Calculated properties

Ti3RuCN3 (P4mm) / vdW-DF2 / density of states within about 0.2 eV of the Fermi level 0.450 states/eV per atom
Gd3YO (Pm-3m), under 0.5 GPa pressure / PBEsol+SOC / density of states within about 0.2 eV of the Fermi level 1.169 states/eV per atom / largest spin moment on one atom 6.818 μB / largest orbital moment on one atom, in size 0.059 μB
ordered Ta0.5Nb0.5SSe (P3m1) / HSE06+D3(BJ) / density of states within about 0.2 eV of the Fermi level 0.662 states/eV per atom
TaCu3 (P-6m2) / MS2 / density of states within about 0.2 eV of the Fermi level 0.505 states/eV per atom / mean Fermi velocity 5.557 10⁵ m/s
Pd5AlGe (P4/mmm) / HSE06 hybrid DFT / density of states within about 0.2 eV of the Fermi level 0.224 states/eV per atom
Ta2ZnAl (Amm2), +3% biaxial strain in the (001) plane / GGA-PBEsol / density of states within about 0.2 eV of the Fermi level 0.488 states/eV per atom / mean Fermi velocity 3.780 10⁵ m/s / energy relative to the unstrained cell 29.01 meV/atom / mean in-plane stress, positive in tension 9.339 GPa
Ba2N2H (C2/c), biaxially strained by +2% in the (001) plane, cell otherwise fixed / GGA-PBEsol / density of states within about 0.2 eV of the Fermi level 0.430 states/eV per atom / energy relative to the unstrained cell 3.323 meV/atom / mean in-plane stress, positive in tension 1.242 GPa
MgLa2 (Cmcm), +1% isotropic strain within the (001) plane / AM05 / density of states within about 0.2 eV of the Fermi level 1.190 states/eV per atom